[ωB97M-V//ωB97X-D3(BJ)] gaseous InEt2⁺, cation of: diethylindium: 2S+1 (ground state) = 1
[PBEsol] polar o-HfO2 with 6.25% of the cations replaced by Ce, (111) film, in-plane biaxial strain +3%, a single quasi-random Hf30Ce2O64 configuration (remark: not checked against measurements): lattice parameter a = 5.317 Å, b-axis lattice parameter = 5.115 Å, unit-cell dimension along the c axis = 5.119 Å